Calculated properties

Calculations on the etch step (*O)2TiF2 + HCl(g) → (*O)TiClF2 + *OH (HCl breaking the Ti-O back bond; once the site has reacted with 1 HF; Ti in place of the reacting Si atom; the site also has a dative bond to *OH) on (101) surface of α-cristobalite SiO$_2$ with a single-silanol density of 4.9 nm⁻² (1.63 nm² slab model) with HSE06-D3(BJ)//r²SCAN+rVV10 (remark: r2SCAN+rVV10 missed its lab check on barriers) yield an activation barrier (from the adsorbed state) of 0.59 eV, a transition-state energy (relative to the separated reactants) of 0.25 eV and a reverse barrier (from an intermediate) of 0.35 eV.
Calculations on the reaction Sb(CH3)3(g) → Sb(CH3)2* + CH3* (dissociative adsorption) at two bonded surface atoms (bare Si and bare Si) on otherwise H-covered Si(110) (1.25 nm² cell) with r²SCAN+rVV10 (remark: this method missed its lab check on barriers) yield an activation barrier (from the adsorbed state) of 1.63 eV, a transition-state energy (relative to the separated reactants) of 0.29 eV and a reverse barrier of 2.97 eV.